Simulation summary

| Formula | Functional | Remark | Forward reaction barrier relative to the local minimum directly before the TS [eV] | Activation energy for the back reaction from the local minimum just after the saddle point [eV] |
|---|---|---|---|---|
| reaction CHNH* → HCN* + H* on η2-CuAl(001) | non-spin-polarized r2SCAN+rVV10//rev-vdW-DF2 | the same calculation in rev-vdW-DF2 missed its lab check; these minima needn't be the lowest | 1.879 | 0.662 |
| the reaction CH3C(CH2)OH* → CH3C(CH)OH* + H* on Pt(111) | non-spin-polarized r2SCAN+rVV10//rev-vdW-DF2 | the same calculation in rev-vdW-DF2 missed its lab check; these minima needn't be the lowest | 0.594 | 0.630 |
| the reaction CFCCHC(CF2)O* → CF2CCHCCF* + O* on θ-CuAl2(101) | non-spin-polarized r2SCAN+rVV10//rev-vdW-DF2 | the same calculation in rev-vdW-DF2 missed its lab check; these minima needn't be the lowest | 0.769 | 2.127 |